Calculated properties

HSE06 hybrid DFT gives TiHfGe<sub>2</sub>O<sub>8</sub> (I-4, No. 82) (-0.8% biaxial strain in the (001) plane) a lowest photon energy hν with α ≥ 10 μm⁻¹ of 4.475 eV, a 589 nm reflectivity of 13.54 %, a refractive index at a wavelength of 589 nm of 2.165, an imaginary refractive index (589 nm) of 0.000, a refractive index at a wavelength of 193 nm of 2.598 and an imaginary refractive index (193 nm) of 0.704.
HSE06+D3 predicts that bismuth oxyfluoride (P3m1, No. 156) (remark: doubtful: it relaxed to a cell whose proportions differ from the given one's by over 8%) has a lowest photon energy hν with α ≥ 10 μm⁻¹ of 3.973 eV, a 589 nm reflectivity of 11.76 %, a refractive index at a wavelength of 589 nm of 2.044, an imaginary refractive index (589 nm) of 0.000, a refractive index at a wavelength of 193 nm of 2.837 and an imaginary refractive index (193 nm) of 0.868. Experimentally, BiOF (zavaritskite, P4/nmm) has a refractive index of 2.213 (at 589 nm).
DD-r2SCANH gives rhombohedral S (R-3) (-0.75% biaxial strain in the (11-20) plane) a lowest photon energy hν with α ≥ 10 μm⁻¹ of 4.869 eV, a 589 nm reflectivity of 15.58 %, a refractive index at a wavelength of 589 nm of 2.304, an imaginary refractive index (589 nm) of 0.000, a refractive index at a wavelength of 193 nm of 2.533 and an imaginary refractive index (193 nm) of 1.471. In experiments on unstrained S (orthorhombic, Fddd), the refractive index is 2.08 (mean over the principal directions).
DSH predicts that Na<sub>2</sub>LiCu<sub>3</sub>C<sub>6</sub> (sodium lithium copper carbide) (R32, No. 155) has a lowest photon energy hν with α ≥ 10 μm⁻¹ of 4.680 eV, a 589 nm reflectivity of 8.886 %, a refractive index at a wavelength of 589 nm of 1.849, an imaginary refractive index (589 nm) of 0.000, a refractive index at a wavelength of 193 nm of 1.829 and an imaginary refractive index (193 nm) of 0.799.
r2SCAN+D4 predicts that GaAl4N2P3 (I-4m2) has a lowest photon energy hν with α ≥ 10 μm⁻¹ of 3.346 eV, a 589 nm reflectivity of 24.46 %, a refractive index at a wavelength of 589 nm of 2.944, an imaginary refractive index (589 nm) of 0.183, a refractive index at a wavelength of 193 nm of 2.261 and an imaginary refractive index (193 nm) of 2.428.
r2SCAN meta-GGA predicts that ordered Ir<sub>2</sub>Te<sub>1.25</sub>S<sub>1.75</sub> (P1, No. 1) (+2.4% biaxial strain in the (001) plane, other dimensions held) has a lowest photon energy hν with α ≥ 10 μm⁻¹ of 1.024 eV, a 589 nm reflectivity of 48.45 %, a refractive index at a wavelength of 589 nm of 4.127, an imaginary refractive index (589 nm) of 2.395, a refractive index at a wavelength of 193 nm of 1.754 and an imaginary refractive index (193 nm) of 2.093.
DFT (PBEsol) gives Mg2SnO4 (C2/m) a lowest photon energy hν with α ≥ 10 μm⁻¹ of 3.904 eV, a 589 nm reflectivity of 11.53 %, a refractive index at a wavelength of 589 nm of 2.028, an imaginary refractive index (589 nm) of 0.000, a refractive index at a wavelength of 193 nm of 2.118 and an imaginary refractive index (193 nm) of 0.527.
HSE06 hybrid DFT gives perovskite MgGeO3 (Pnma) a lowest photon energy hν with α ≥ 10 μm⁻¹ of 5.697 eV, a 589 nm reflectivity of 8.898 %, a refractive index at a wavelength of 589 nm of 1.850, an imaginary refractive index (589 nm) of 0.000, a refractive index at a wavelength of 193 nm of 2.108 and an imaginary refractive index (193 nm) of 0.262. In the lab, MgGeO3 (phase not stated) shows a refractive index of 1.755 (at 589 nm, middle principal value).
DFT (PBEsol) gives TiZrHf<sub>4</sub>N<sub>4</sub>O<sub>6</sub> (Cm, No. 8) (at 4 GPa) a lowest photon energy hν with α ≥ 10 μm⁻¹ of 2.632 eV, a 589 nm reflectivity of 22.32 %, a refractive index at a wavelength of 589 nm of 2.791, an imaginary refractive index (589 nm) of 0.000, a refractive index at a wavelength of 193 nm of 2.362 and an imaginary refractive index (193 nm) of 1.399.
HSE06 hybrid DFT predicts that BaZrV<sub>2</sub>O<sub>8</sub> (barium zirconium vanadium oxide) (P-3m1, No. 164) has a lowest photon energy hν with α ≥ 10 μm⁻¹ of 4.895 eV, a 589 nm reflectivity of 10.76 %, a refractive index at a wavelength of 589 nm of 1.976, an imaginary refractive index (589 nm) of 0.000, a refractive index at a wavelength of 193 nm of 2.223 and an imaginary refractive index (193 nm) of 1.015.
HSE06 hybrid DFT gives Zr<sub>2</sub>HfSiO<sub>8</sub> (Pmmn, No. 59) a lowest photon energy hν with α ≥ 10 μm⁻¹ of 5.585 eV, a 589 nm reflectivity of 11.75 %, a refractive index at a wavelength of 589 nm of 2.043, an imaginary refractive index (589 nm) of 0.000, a refractive index at a wavelength of 193 nm of 2.738 and an imaginary refractive index (193 nm) of 0.582.
DFT (PBEsol) gives Cd5HgSTe5 (Pmm2) a lowest photon energy hν with α ≥ 10 μm⁻¹ of 1.868 eV, a 589 nm reflectivity of 32.84 %, a refractive index at a wavelength of 589 nm of 3.488, an imaginary refractive index (589 nm) of 0.795, a refractive index at a wavelength of 193 nm of 1.274 and an imaginary refractive index (193 nm) of 2.245.